Calculated properties

r²SCAN+D3(BJ) gives ordered In0.5Ga0.5Se (R3m) (pressure: 2 GPa) a softest optical mode frequency at q = 0 (negative if unstable) of 50.42 cm⁻¹.

PET-OMAD-S+D3(BJ) (machine-learned potential) predicts that Zr3Si3N8 (P-6) has a softest optical mode frequency at q = 0 (negative if unstable) of -257.4 cm⁻¹.